Simulation summary

Formula	Symmetry	Method	Result
Ba4NI4F	I222	evGW0	calculated band gap 3.19 eV
Zn2NiY6	Immm	the learned potential PET-OMATPES, at its own relaxed structure and not DFT's	volume in a learned potential, at its own relaxed structure 25.80 Å³ per atom; formation energy in a learned potential, at its own relaxed structures -0.260 eV per atom; energy above rivals in a learned potential, at its own relaxed structures 25 meV per atom